GGA-PBEsol predicts that B1 terbium monotelluride (ε_biax = -1% in the (110) plane) has a theoretical density of 8.280 g/cm3, a mean NN distance of 3.043 Å, a smallest first-neighbour distance of tellurium of 3.043 Å and a maximum first-shell Te–neighbour separation r_max of 3.073 Å.

r²SCAN+D3(BJ) predicts that silver dicyanamide (No. 63) has an electron effective mass m* of 0.42 m_0.

WC gives CdRhTe (F-43m) a formation enthalpy of -0.21 eV per atom.

GGA-PBEsol gives FeCo2Pd5 (Cmmm) an average volume per atom of 13.3 Å³ per atom.

r2SCAN meta-GGA gives SrGeS3 (No. 221) a theoretical density of 3.894 g/cm3, a mean NN distance of 2.589 Å, a unit-cell edge length a of 4.782 Å and a mean distance d_avg of the 6 nearest atoms from the Ge site of 2.391 Å.

DFT-LDA gives copper metasilicate (No. 51) (ε_biax = -0.8% in the (001) plane) (remark: not the ground state) a maximum atom-resolved spin moment of 0.638 μ_B.

r2SCAN meta-GGA gives intermetallic Y3Ni2Zn3 (No. 189) (lattice parameters set to Y3Ni2Ag3 values) a N(E) within ~0.2 eV of EF of 0.622 states/eV per atom.

GGA-PBEsol predicts that OsAsSe (No. 14) has an average volume per atom of 17.5 Å³ per atom.